First-principles data

the gas-phase dissociation MoHCl2 → MoHCl + Cl by ωB97M-V//ωB97X-D3(BJ) (remark: not checked against measurements) → BDE(0 K) 3.94 eV
MeOH adsorbed on Ge(100)-(2×1), with one Cl on each dimer atom, coverage 0.78 per nm², intact by r2SCAN+rVV10 → net charge of the adsorbed species by Bader partitioning -0.01 e, shift in the local vacuum level above the surface upon adsorption -0.39 eV
rutile-structured TiO2 with 2 aluminum substituted for titanium and 1 missing oxygen atom per 8 formula units, lowest arrangement found, (100) film at 0% biaxial strain, space group Cm, the ideal rutile cell's axes, single domain at 0 K and fixed strain by r2SCAN+rVV10 with PBEsol's Born charges and ε∞ (remark: this method missed its lab check; undoped rutile TiO2 comes out much too soft) → lowest principal static dielectric constant 28.0, middle eigenvalue of the static dielectric tensor 30.2, largest principal component of the total (electronic + ionic) static dielectric tensor 67.7
elementary step *Al(N(CH3)2)2Br → *Al(N(CH3)2)2 + *Br over the Al-terminated Al3Ta (110) facet by rev-vdW-DF2 (remark: this method puts whole depositions too far uphill) → reaction energy for separately adsorbed reactants and products 0.56 eV
short-circuited RuO2(101)/P4mm-PbZr0.5Ti0.5O3(001)/RuO2(101) heterostructure with O-terminated RuO2 at both interfaces, 11 cation planes thick, ending in PbO, ordered alloy, rutile RuO2 strained to fit the film, single domain by PBEsol with a finer k-mesh on r2SCAN+rVV10 geometries (remark: the same calculation in HSE06 missed its lab check; the electrode is strained by up to 5.5%; an interface reacted) → n-type SBH (polarization away from the interface) 1.57 eV, electron SBH at the interface on the head side of the polarization vector 0.83 eV, hole barrier height for polarization directed away from the interface 0.83 eV, φBp at the interface where P points from the film into the electrode 1.58 eV
NiSi2 (nickel disilicide) (Fm-3m), P interstitial defect by r²SCAN (remark: the real crystal may never be dilute in its defects) → Ω_rel (supercell size: 192 sites) 23.4 Å^3, shortest defect–Ni distance 2.12 Å, Bader charge on the P point-defect atom -1.47 e
SiF* + H* → HF* + Si* step on the Si-terminated (111) facet of CoSi2 by rev-vdW-DF2 (remark: this method missed its lab check) → barrier height from the separately adsorbed reactants 2.14 eV
gas-phase reaction ZnCp2 → ZnCp + Cp by a collision-limit estimate on PBE0-D3(BJ) (remark: not checked against measurements) → upper bound on log10(k∞/s⁻¹) at 200 °C -8.0, upper bound on log10(k∞/s⁻¹) at 300 °C -3.3, upper bound on log10(k∞/s⁻¹) at 400 °C 0.0